According to r2SCAN, the point defect Pd(Zr) in m-ZrO₂ (charge -2, atom: Zr with 7 O at 1.96 to 2.30 Å, 4.1 Å from the defect) has a Bader charge of Zr (ground state) of 2.63 e and a change in the Bader charge of Zr (from the perfect crystal) of -0.03 e.